Simulation summary

[EAM (force field)] Co4 Ni3 Pt1 (space group C2/m), (100) in-plane biaxial strain of -2.25%, no out-of-plane cell relaxation: strain-induced change in total energy = 16.91 meV per atom, ⟨σ∥⟩ (tension positive) = -11.32 GPa
[MACE-MPA-0 (machine-learned potential)] Bi1 O2 (space group C2/c), (100) plane strained biaxially by +3%: strain-induced change in total energy = 11.30 meV per atom, ⟨σ∥⟩ (tension positive) = 3.670 GPa
[PET-MAD-S 1.6 (machine-learned potential)] Al3 As3 In1 Sb1 (space group P3m1), (0001) plane strained biaxially by +2%: strain-induced change in total energy = 8.369 meV per atom, ⟨σ∥⟩ (tension positive) = 2.528 GPa
[PET-OMat-S (machine-learned potential)] Ga1 Ni1 Pd1 Rh1 (space group F-43m), (001) plane strained biaxially by -1%: strain-induced change in total energy = 0.313 meV per atom, ⟨σ∥⟩ (tension positive) = -0.305 GPa
[PBEsol] Ni1 Ti1 Zn5 (space group P4/mmm), (001) plane strained biaxially by +0.8% (remark: doubtful): strain-induced change in total energy = 0.382 meV per atom
[PET-MAD-S 1.6 (machine-learned potential)] Ti3Ta2NbGe4 (space group Amm2), -1% biaxial strain in the (001) plane: strain-induced change in total energy = 2.782 meV per atom, ⟨σ∥⟩ (tension positive) = -2.818 GPa
[EAM (force field)] Cu1 Fe2 Zr3 (space group Cmmm), (001) plane strained biaxially by +2%: strain-induced change in total energy = 5.000 meV per atom, ⟨σ∥⟩ (tension positive) = 2.485 GPa
[PET-OMat-S+D3(BJ) (machine-learned potential)] Mg3ZnO4 (space group Pmmm), +1% biaxial strain in the (100) plane: strain-induced change in total energy = 2.142 meV per atom, ⟨σ∥⟩ (tension positive) = 3.577 GPa
[OFR2] Ge1 Ni6 Si1 (space group P4/mmm), uniaxial strain ∥ [100]: -1%: strain-induced change in total energy = 0.879 meV per atom, uniaxial tensile stress (negative in compression) = -2.327 GPa
[EAM (force field)] Au1 Fe4 Mo1 (space group F-43m), (001) plane strained biaxially by +2%: strain-induced change in total energy = 9.192 meV per atom, ⟨σ∥⟩ (tension positive) = 5.485 GPa
[SevenNet-l3i5+D3(BJ) (machine-learned potential)] Br2 O6 Sb4 Sr1 (space group I4/mmm), (001) plane strained biaxially by +0.75%: strain-induced change in total energy = 0.941 meV per atom, ⟨σ∥⟩ (tension positive) = 1.131 GPa
[PBEsol] Al4 In1 N2 P3 (space group R3m), (0001) plane strained biaxially by +2%: strain-induced change in total energy = 8.374 meV per atom, ⟨σ∥⟩ (tension positive) = 3.850 GPa
[PBEsol] Al4 Ca1 Mg4 N8 Sr1 (space group P1), (001) plane strained biaxially by +0.75%: strain-induced change in total energy = 1.045 meV per atom, ⟨σ∥⟩ (tension positive) = 1.930 GPa
[PBEsol] Br5 In2 K3 (space group I4/mmm), (100) plane strained biaxially by -1.2%: strain-induced change in total energy = 1.000 meV per atom, ⟨σ∥⟩ (tension positive) = -0.363 GPa
[r2SCAN] Na5CuO2Te (space group P4/mmm), +1.2% shear strain between [100] and [001]: strain-induced change in total energy = 0.118 meV per atom, shear stress = 0.138 GPa
[PET-OMat-S (machine-learned potential)] CeCo3B2 (space group P6/mmm), +3% biaxial strain in the (0001) plane, other dimensions held: strain-induced change in total energy = 25.41 meV per atom, ⟨σ∥⟩ (tension positive) = 11.50 GPa